Computed values

rev-vdW-DF2 predicts that the reaction Mo(NH2)Br3* → Mo(NH)Br3* + H* on Mo/N-terminated β-Mo2N(001) has a N-H bond length in the transition state (breaking bond) of 1.45 Å, a magnitude of the imaginary frequency at the transition state in the rigid-slab approximation of 1343 cm^-1, a Q_ads^TS (Bader, net) of -1.22 e and a ZPE correction to the forward barrier of -0.22 eV.
r2SCAN+rVV10 gives the reaction MoCl4* → MoCl3* + Cl* (further dissociation; following MoCl5 → MoCl4* + Cl*; the grafted Mo is bonded to four W of the surface) on pristine W(110) surface (1.13 nm² simulation cell) a zero-point vibrational energy correction to the barrier height of -0.01 eV.